Task: estimate the SCAN+rVV10 result for Ca2BiSbO6 in R-3.
Answer: electron effective mass 0.60 mₑ

Task: estimate the PBEsol result for MgNb2O6 in Amm2 (remark: doubtful).
Answer: electron effective mass 1.62 mₑ

Task: estimate the HSE06 result for B$_4$NP$_2$As in R3m.
Answer: electron effective mass 0.32 mₑ

Task: estimate the r²SCAN result for Pb$_6$CdTe$_7$ in I4/mmm.
Answer: electron effective mass 0.19 mₑ

Task: estimate the optB86b-vdW result for Cu2CdSiSSe3 in Cm.
Answer: electron effective mass 0.09 mₑ

Q: What does LDA give for Ba$_2$AgP in R3m?
A: The electron effective mass is 0.33 mₑ.

Task: estimate the PBEsol result for ordered ZnS$_{0.4}$Te$_{0.6}$ in I$\bar{4}$m2.
Answer: electron effective mass 0.10 mₑ

Q: What does TASK give for ordered Ga$_{0.5}$Al$_{0.5}$BP$_2$ in Amm2 (remark: doubtful)?
A: The electron effective mass is 0.33 mₑ.